compound; space group; case; method; result; experiment
BaCaF4; R-3m; (11-20) surface plane, thickness t = 10.3 Å; PW91; conduction band minimum below the vacuum level 1.00 eV; -
Ca3Ag3AsP2; P-62m; -; PBEsol; incompressibility 76 GPa; -
InScAlN3; P3m1; Al_In^0 defect, simulation box of 24 atoms; r2SCAN; "average outward breathing displacement of the defect's nearest neighbours -0.120 Å; maximum host-atom displacement 0.123 Å"; -
PdPtTe2; P21/m; Ag substituting for Pt, 12.5% Ag; PBEsol; "length of lattice vector a 6.882 Å; cell parameter along the b axis 3.992 Å; lattice parameter c 6.903 Å; average distance from the dopant site to its 6 nearest neighbors 2.725 Å; atomic volume change ΔΩ/Ω_0 0.487 %"; -
Fe3Mo; Fm-3m; -; PBE; magnetic moment 1.50 Bohr magnetons per atom; -
rutile IrO2; -; H_i^0 defect, 24-atom supercell, O-rich conditions; MACE-MPA-0 (machine-learned potential); ΔE_f -0.22 eV; -
demicheleite-(I) (BiSI); Pnma; -; LDA; "computed largest energy gap near the Fermi level 1.680 eV; computed E_gap (HOMO-LUMO) 1.680 eV"; optical gap 1.56 eV (light polarised E parallel to c)
L12 Pd3Fe; Pm-3m; (1 1 1) surface plane, thickness t = 8.8 Å; PBEsol; "average nearest-neighbor distance 2.605 Å; geometric slab thickness excluding atomic radii 6.649 Å; shortest nearest-neighbor distance 2.594 Å"; -